Simulation summary

Pd8AgGe2 in #12
functional: MACE-MPA-0 (machine-learned potential)
softest optical mode frequency at q = 0 (negative if unstable): 58.42 cm-1

Sr3Ag2Zn2Sb4 in P-3m1, +6.75% shear strain between [1-100] and [0001]
functional: PBEsol
average DOS within approximately ±0.4 eV of the Fermi level: 0.116 states/eV per atom
strain energy per atom: 5.968 meV atom⁻¹
shear stress: 1.154 GPa